Computed values

Q: What does AM05 give for L12 TiRh3?
A: The density of states N(E) averaged over approximately E_F ± 0.2 eV is 0.931 states/eV per atom and the mean magnitude of the group velocity on the Fermi surface is 4.036 10⁵ m/s.

Q: What does MS1 give for Au2TiAl in P4/mmm?
A: The density of states N(E) averaged over approximately E_F ± 0.2 eV is 0.468 states/eV per atom, the spin polarization around the Fermi energy is 15.62 % and the largest on-site spin moment is 0.809 μ_B.

Task: estimate the r2SCAN-L result for rhombohedral Mg2Cu3S4Te in R3m.
Answer: density of states N(E) averaged over approximately E_F ± 0.2 eV 0.683 states/eV per atom

Task: estimate the DFT (r2SCAN) result for tetragonal TiCoAl in I4mm (-1.5% uniaxial strain along [001]).
Answer: density of states N(E) averaged over approximately E_F ± 0.2 eV 0.939 states/eV per atom, mean magnitude of the group velocity on the Fermi surface 2.174 10⁵ m/s, ħω_p (directional average) 3.338 eV, ω_p (basal plane) 3.238 eV, Drude ħω_p (c-axis component) 3.529 eV and ρ × λ (directional average) 12.92 10⁻¹⁶ Ω m²

Q: What does hybrid DFT (HSE06) give for orthorhombic YPb2 in Cmcm (+0.75% biaxial strain in the (100) plane)?
A: The density of states N(E) averaged over approximately E_F ± 0.2 eV is 0.453 states/eV per atom.

Q: What does BEEF-vdW give for tetragonal Sr2CaAlN3 in P4/mmm?
A: The density of states N(E) averaged over approximately E_F ± 0.2 eV is 0.175 states/eV per atom.

Q: What does SCAN+rVV10 give for orthorhombic ordered Ta0.25Nb0.75Mo in Pmmm?
A: The density of states N(E) averaged over approximately E_F ± 0.2 eV is 0.579 states/eV per atom.

Q: What does DFT-LDA give for tetragonal MnCoAl in P4/nmm?
A: The density of states N(E) averaged over approximately E_F ± 0.2 eV is 0.963 states/eV per atom, the spin polarization around the Fermi energy is -35.11 % and the largest on-site spin moment is 1.223 μ_B.

Q: What does DFT-LDA give for tetragonal Fe2PtPd in P4/mmm (+2.4% biaxial strain in the (001) plane)?
A: The density of states N(E) averaged over approximately E_F ± 0.2 eV is 0.754 states/eV per atom, the mean magnitude of the group velocity on the Fermi surface is 3.971 10⁵ m/s, the spin polarization around the Fermi energy is -40.00 %, the largest on-site spin moment is 2.755 μ_B, the strain energy E_s is 12.70 meV atom⁻¹ and the avg. in-plane stress (+ = tension) is 6.523 GPa.

Task: estimate the AM05 result for rhombohedral Mg2Co3Ga in R-3m (-1% biaxial strain in the (0001) plane).
Answer: density of states N(E) averaged over approximately E_F ± 0.2 eV 0.910 states/eV per atom, spin polarization around the Fermi energy -52.61 % and largest on-site spin moment 1.313 μ_B

Task: estimate the DFT (PBEsol) result for trigonal Y2AlN3 in P-3m1 (on the lattice of Sc2AlN3).
Answer: density of states N(E) averaged over approximately E_F ± 0.2 eV 0.021 states/eV per atom, G_Hill 179.8 GPa, VRH Young's modulus 464.4 GPa, C11 567.5 GPa, C12 250.7 GPa and C13 279.7 GPa

Q: What does DFT (PBEsol) give for tetragonal YNiLiSi2 in I-4m2?
A: The density of states N(E) averaged over approximately E_F ± 0.2 eV is 0.412 states/eV per atom, the G_Hill is 66.93 GPa, the VRH Young's modulus is 166.4 GPa, the C11 is 193.4 GPa, the C12 is 54.31 GPa and the C13 is 79.64 GPa.

Task: estimate the vdW-DF3-opt2 result for tetragonal Pb2ZnSnTe4 in P4mm.
Answer: density of states N(E) averaged over approximately E_F ± 0.2 eV 0.195 states/eV per atom

Q: What does hybrid DFT (HSE06) give for tetragonal Ti2NiGa in P4/mmm (on the lattice of Sc2NiGa)?
A: The density of states N(E) averaged over approximately E_F ± 0.2 eV is 0.296 states/eV per atom, the spin polarization around the Fermi energy is 16.17 % and the largest on-site spin moment is 0.966 μ_B.

Task: estimate the DFT (PBEsol) result for MgAu2ZnIn in P3m1.
Answer: density of states N(E) averaged over approximately E_F ± 0.2 eV 0.257 states/eV per atom

Q: What does hybrid DFT (HSE06) give for orthorhombic NbCoMo4 in Cmm2 (+2.4% biaxial strain in the (001) plane)?
A: The density of states N(E) averaged over approximately E_F ± 0.2 eV is 0.533 states/eV per atom, the strain energy E_s is 22.01 meV atom⁻¹ and the avg. in-plane stress (+ = tension) is 9.443 GPa.

Q: What does DFT (r2SCAN) give for Ta2Pb in I4/mmm (-3.6% biaxial strain in the (110) plane)?
A: The density of states N(E) averaged over approximately E_F ± 0.2 eV is 0.337 states/eV per atom, the mean magnitude of the group velocity on the Fermi surface is 5.485 10⁵ m/s, the strain energy E_s is 58.41 meV atom⁻¹ and the avg. in-plane stress (+ = tension) is -14.65 GPa.

Q: What does vdW-DF-cx give for α-WP2?
A: The density of states N(E) averaged over approximately E_F ± 0.2 eV is 0.288 states/eV per atom.

Q: What does DFT-LDA give for orthorhombic VPd2 in Immm (-1.6% uniaxial strain along [001])?
A: The density of states N(E) averaged over approximately E_F ± 0.2 eV is 0.846 states/eV per atom and the mean magnitude of the group velocity on the Fermi surface is 3.973 10⁵ m/s.

Q: What does hybrid DFT (HSE06) give for VRh in P2/m?
A: The density of states N(E) averaged over approximately E_F ± 0.2 eV is 0.435 states/eV per atom, the G_Hill is 103.8 GPa, the VRH Young's modulus is 274.9 GPa, the ν_H is 0.325, the longitudinal wave velocity of the polycrystalline aggregate is 6.432 km/s and the transverse elastic wave velocity in the polycrystal is 3.276 km/s.

Q: What does hybrid DFT (HSE06) give for tetragonal SrAlAgSn2 in I-4m2?
A: The density of states N(E) averaged over approximately E_F ± 0.2 eV is 0.237 states/eV per atom.

Q: What does DFT (PBEsol) give for Ti3Au2 in I4/mmm?
A: The density of states N(E) averaged over approximately E_F ± 0.2 eV is 1.262 states/eV per atom, the G_Hill is 53.27 GPa, the VRH Young's modulus is 142.7 GPa, the C11 is 179.6 GPa, the C12 is 131.6 GPa and the C13 is 131.9 GPa.

Q: What does DFT (PBEsol) give for rhombohedral VAlO3 in R-3?
A: The density of states N(E) averaged over approximately E_F ± 0.2 eV is 0.545 states/eV per atom, the spin polarization around the Fermi energy is 99.56 % and the largest on-site spin moment is 1.561 μ_B.

Q: What does mTASK give for tetragonal TiAuIn2 in P4/mmm (-3.6% uniaxial strain along [001])?
A: The density of states N(E) averaged over approximately E_F ± 0.2 eV is 0.501 states/eV per atom and the mean magnitude of the group velocity on the Fermi surface is 4.690 10⁵ m/s.